Calculated properties

scalar-relativistic r2SCAN run on an isolated pair of neutral Mg and Se atoms, lowest electronic state found, classical scattering by the repulsive part of the potential, by centre-of-mass energy (remark: not checked against measurements) finished: transport cross-section σtr at E = 100 eV = 3.15 Å², transport cross-section σtr at E = 300 eV = 1.81 Å², transport cross-section σtr at E = 1000 eV = 0.906 Å², transport cross-section σtr at E = 3000 eV = 0.413 Å²
scalar-relativistic CCSD(T) run on Ga–Ge pair (neutral atoms, isolated), lowest electronic state found, classical scattering, repulsive part of the potential, vs. center-of-mass energy (remark: not checked against measurements) finished: transport cross-section σtr at E = 100 eV = 3.66 Å², transport cross-section σtr at E = 300 eV = 2.34 Å²
scalar-relativistic ωB97M-V run on Ge–Zr pair (neutral atoms, isolated), lowest electronic state found, classical scattering, repulsive part of the potential, vs. center-of-mass energy (remark: not checked against measurements) finished: transport cross-section σtr at E = 100 eV = 4.40 Å², transport cross-section σtr at E = 300 eV = 2.69 Å², transport cross-section σtr at E = 1000 eV = 1.45 Å², transport cross-section σtr at E = 3000 eV = 0.775 Å²
scalar-relativistic Hartree-Fock run on H–He pair (neutral atoms, isolated), lowest electronic state found, classical scattering, repulsive part of the potential, vs. center-of-mass energy (remark: not checked against measurements) finished: transport cross-section σtr at E = 100 eV = 0.120 Å², transport cross-section σtr at E = 300 eV = 0.0329 Å²
scalar-relativistic CCSD(T) run on S–Ru pair (neutral atoms, isolated), lowest electronic state found, classical scattering, repulsive part of the potential, vs. center-of-mass energy (remark: not checked against measurements) finished: transport cross-section σtr at E = 100 eV = 3.66 Å²
scalar-relativistic Hartree-Fock run on He–In pair (neutral atoms, isolated), lowest electronic state found, classical scattering, repulsive part of the potential, vs. center-of-mass energy (remark: not checked against measurements) finished: transport cross-section σtr at E = 100 eV = 1.76 Å², transport cross-section σtr at E = 300 eV = 0.855 Å², transport cross-section σtr at E = 1000 eV = 0.352 Å², transport cross-section σtr at E = 3000 eV = 0.130 Å²
scalar-relativistic LDA run on Ge–Sn pair (neutral atoms, isolated), lowest electronic state found, classical scattering, repulsive part of the potential, vs. center-of-mass energy (remark: not checked against measurements) finished: transport cross-section σtr at E = 100 eV = 4.44 Å², transport cross-section σtr at E = 300 eV = 2.89 Å², transport cross-section σtr at E = 1000 eV = 1.63 Å², transport cross-section σtr at E = 3000 eV = 0.854 Å²
scalar-relativistic CCSD(T) run on Ga–Rh pair (neutral atoms, isolated), lowest electronic state found, classical scattering, repulsive part of the potential, vs. center-of-mass energy (remark: not checked against measurements) finished: transport cross-section σtr at E = 100 eV = 4.25 Å², transport cross-section σtr at E = 300 eV = 2.70 Å²
scalar-relativistic LDA run on an isolated pair of neutral Cu and Ru atoms, lowest electronic state found, classical scattering by the repulsive part of the potential, by centre-of-mass energy (remark: not checked against measurements) finished: transport cross-section σtr at E = 100 eV = 3.86 Å², transport cross-section σtr at E = 300 eV = 2.47 Å², transport cross-section σtr at E = 1000 eV = 1.39 Å², transport cross-section σtr at E = 3000 eV = 0.763 Å²
scalar-relativistic CCSD(T) run on Ar–Cd pair (neutral atoms, isolated), lowest electronic state found, classical scattering, repulsive part of the potential, vs. center-of-mass energy (remark: not checked against measurements; the basis may hold a barely bound electron too tightly) finished: transport cross-section σtr at E = 3000 eV = 0.658 Å²
scalar-relativistic ωB97M-V run on Cs–Au pair (neutral atoms, isolated), lowest electronic state found, classical scattering, repulsive part of the potential, vs. center-of-mass energy (remark: not checked against measurements) finished: transport cross-section σtr at E = 100 eV = 5.89 Å², transport cross-section σtr at E = 300 eV = 3.92 Å², transport cross-section σtr at E = 1000 eV = 2.31 Å², transport cross-section σtr at E = 3000 eV = 1.29 Å²
scalar-relativistic CCSD(T) run on Ne–Ca pair (neutral atoms, isolated), lowest electronic state found, classical scattering, repulsive part of the potential, vs. center-of-mass energy (remark: not checked against measurements) finished: transport cross-section σtr at E = 100 eV = 2.63 Å², transport cross-section σtr at E = 300 eV = 1.39 Å², transport cross-section σtr at E = 1000 eV = 0.653 Å², transport cross-section σtr at E = 3000 eV = 0.265 Å²
scalar-relativistic MP2 run on an isolated pair of neutral Li and C atoms, lowest electronic state found, classical scattering by the repulsive part of the potential, by centre-of-mass energy (remark: not checked against measurements) finished: transport cross-section σtr at E = 100 eV = 0.748 Å², transport cross-section σtr at E = 300 eV = 0.323 Å², transport cross-section σtr at E = 1000 eV = 0.101 Å², transport cross-section σtr at E = 3000 eV = 0.0259 Å²
scalar-relativistic MP2 run on an isolated pair of neutral Nb and Ba atoms, lowest electronic state found, classical scattering by the repulsive part of the potential, by centre-of-mass energy (remark: not checked against measurements; less sure, as one determinant describes the pair poorly) finished: transport cross-section σtr at E = 100 eV = 5.64 Å², transport cross-section σtr at E = 300 eV = 3.59 Å², transport cross-section σtr at E = 1000 eV = 1.95 Å², transport cross-section σtr at E = 3000 eV = 1.05 Å²
scalar-relativistic CCSD(T) run on an isolated pair of neutral P and Ta atoms, lowest electronic state found, classical scattering by the repulsive part of the potential, by centre-of-mass energy (remark: not checked against measurements; less sure, as one determinant describes the pair poorly) finished: transport cross-section σtr at E = 100 eV = 4.00 Å², transport cross-section σtr at E = 300 eV = 2.46 Å², transport cross-section σtr at E = 1000 eV = 1.28 Å²
scalar-relativistic CCSD(T) run on an isolated pair of neutral Mn and Ag atoms, lowest electronic state found, classical scattering by the repulsive part of the potential, by centre-of-mass energy (remark: not checked against measurements) finished: transport cross-section σtr at E = 100 eV = 4.13 Å², transport cross-section σtr at E = 300 eV = 2.52 Å², transport cross-section σtr at E = 1000 eV = 1.39 Å², transport cross-section σtr at E = 3000 eV = 0.745 Å²
scalar-relativistic PBE0 run on S–Sb pair (neutral atoms, isolated), lowest electronic state found, classical scattering, repulsive part of the potential, vs. center-of-mass energy (remark: not checked against measurements) finished: transport cross-section σtr at E = 100 eV = 4.31 Å², transport cross-section σtr at E = 300 eV = 2.55 Å², transport cross-section σtr at E = 1000 eV = 1.33 Å², transport cross-section σtr at E = 3000 eV = 0.638 Å²
scalar-relativistic MP2 run on Y–Sn pair (neutral atoms, isolated), lowest electronic state found, classical scattering, repulsive part of the potential, vs. center-of-mass energy (remark: not checked against measurements) finished: transport cross-section σtr at E = 100 eV = 5.39 Å², transport cross-section σtr at E = 300 eV = 3.33 Å², transport cross-section σtr at E = 1000 eV = 1.85 Å², transport cross-section σtr at E = 3000 eV = 0.982 Å²
scalar-relativistic r2SCAN run on Nb–W pair (neutral atoms, isolated), lowest electronic state found, classical scattering, repulsive part of the potential, vs. center-of-mass energy (remark: not checked against measurements) finished: transport cross-section σtr at E = 100 eV = 4.65 Å², transport cross-section σtr at E = 300 eV = 3.18 Å², transport cross-section σtr at E = 1000 eV = 1.89 Å², transport cross-section σtr at E = 3000 eV = 1.06 Å²
scalar-relativistic MP2 run on Rh–Cs pair (neutral atoms, isolated), lowest electronic state found, classical scattering, repulsive part of the potential, vs. center-of-mass energy (remark: not checked against measurements; less sure, as one determinant describes the pair poorly; far from CCSD(T), as second order isn't enough) finished: transport cross-section σtr at E = 300 eV = 3.52 Å², transport cross-section σtr at E = 1000 eV = 2.01 Å², transport cross-section σtr at E = 3000 eV = 1.09 Å²
scalar-relativistic Hartree-Fock run on an isolated pair of neutral Sn and Cs atoms, lowest electronic state found, classical scattering by the repulsive part of the potential, by centre-of-mass energy (remark: not checked against measurements) finished: transport cross-section σtr at E = 100 eV = 6.26 Å², transport cross-section σtr at E = 300 eV = 3.85 Å², transport cross-section σtr at E = 1000 eV = 2.16 Å², transport cross-section σtr at E = 3000 eV = 1.14 Å²
scalar-relativistic CCSD(T) run on Cu–Kr pair (neutral atoms, isolated), lowest electronic state found, classical scattering, repulsive part of the potential, vs. center-of-mass energy (remark: not checked against measurements) finished: transport cross-section σtr at E = 100 eV = 3.77 Å², transport cross-section σtr at E = 300 eV = 2.37 Å², transport cross-section σtr at E = 1000 eV = 1.35 Å², transport cross-section σtr at E = 3000 eV = 0.694 Å²
scalar-relativistic Hartree-Fock run on Te–Pb pair (neutral atoms, isolated), lowest electronic state found, classical scattering, repulsive part of the potential, vs. center-of-mass energy (remark: not checked against measurements) finished: transport cross-section σtr at E = 100 eV = 6.17 Å², transport cross-section σtr at E = 300 eV = 4.05 Å², transport cross-section σtr at E = 1000 eV = 2.37 Å², transport cross-section σtr at E = 3000 eV = 1.31 Å²
scalar-relativistic CCSD(T) run on an isolated pair of neutral Cr and La atoms, lowest electronic state found, classical scattering by the repulsive part of the potential, by centre-of-mass energy (remark: not checked against measurements; less sure, as one determinant describes the pair poorly) finished: transport cross-section σtr at E = 100 eV = 4.24 Å², transport cross-section σtr at E = 300 eV = 2.71 Å², transport cross-section σtr at E = 1000 eV = 1.49 Å², transport cross-section σtr at E = 3000 eV = 0.784 Å²